DFT results

When FeB-type hafnium monoboride (#62) is calculated with DFT-LDA, the average DOS within approximately ±0.2 eV of the Fermi level is 0.495 states/eV per atom.
We ran SOGGA on TiMoGe₂Si₂ (#38) (+2% [001] uniaxial strain, lateral dimensions fixed) and found that its average DOS within approximately ±0.2 eV of the Fermi level is 0.425 states/eV per atom, its elastic strain energy is 6.103 meV per atom and its uniaxial tensile stress (negative in compression) is 6.864 GPa.
When AlNb2W3 (P4/mmm) is calculated with DFT-LDA, the average DOS within approximately ±0.2 eV of the Fermi level is 0.723 states/eV per atom.
We ran DFT (PBEsol) on Ge₂Si₃ (#194) and found that its average DOS within approximately ±0.2 eV of the Fermi level is 0.351 states/eV per atom.
When TiIr₆Rh (#225) is calculated with DFT (PBEsol) (remark: doubtful), the average DOS within approximately ±0.2 eV of the Fermi level is 0.716 states/eV per atom.
We ran r2SCAN+SOC on D022 TaPd₃ (#139) (+3.6% [100] uniaxial strain, lateral dimensions fixed) and found that its average DOS within approximately ±0.2 eV of the Fermi level is 0.360 states/eV per atom, its average band velocity magnitude at E_F is 5.282 10⁵ m/s, its elastic strain energy is 17.61 meV per atom and its uniaxial tensile stress (negative in compression) is 9.901 GPa.
We ran mBEEF on VW₃N₄ (#38) and found that its average DOS within approximately ±0.2 eV of the Fermi level is 0.490 states/eV per atom.
When HfTiNbIn (#99) is calculated with rVV10, the average DOS within approximately ±0.2 eV of the Fermi level is 0.983 states/eV per atom and the average band velocity magnitude at E_F is 3.262 10⁵ m/s.
We ran HSE06 hybrid DFT on Sc₃Pd₂Ru (#123) and found that its average DOS within approximately ±0.2 eV of the Fermi level is 0.320 states/eV per atom, its G_VRH is 50.41 GPa, its Hill-averaged Young's modulus is 133.7 GPa, its C11 is 205.6 GPa, its C12 is 98.24 GPa and its C13 is 95.86 GPa.
We ran HSEsol on BaPt₃Si₂ (#191) (with the lattice vectors of BaPt₃Ge₂) (remark: doubtful) and found that its average DOS within approximately ±0.2 eV of the Fermi level is 0.547 states/eV per atom.
We ran DFT (PBEsol) on VCo3Zn2 (P4/mmm) and found that its average DOS within approximately ±0.2 eV of the Fermi level is 0.639 states/eV per atom.
We ran BEEF-vdW on RuNiGaMg (#47) and found that its average DOS within approximately ±0.2 eV of the Fermi level is 0.455 states/eV per atom, its average band velocity magnitude at E_F is 4.421 10⁵ m/s, its ħω_p (directional average) is 4.650 eV and its direction-averaged ρλ is 12.87 10⁻¹⁶ Ω m².
When B2 PtAl (#221) is calculated with DFT (PBEsol), the average DOS within approximately ±0.2 eV of the Fermi level is 0.335 states/eV per atom and the average band velocity magnitude at E_F is 9.434 10⁵ m/s.
When FeCo4Mn (P6/mmm) (+1.2% uniaxial strain along [0001]) is calculated with OFR2 (remark: doubtful), the average DOS within approximately ±0.2 eV of the Fermi level is 0.874 states/eV per atom, the spin polarization near the Fermi level is -45.08 % and the maximum local spin moment is 3.252 μB.
We ran OFR2 on dititanium oxide (#136) and found that its average DOS within approximately ±0.2 eV of the Fermi level is 0.635 states/eV per atom.
We ran optB86b-vdW on TaCo₂P₂ (#164) and found that its average DOS within approximately ±0.2 eV of the Fermi level is 0.549 states/eV per atom.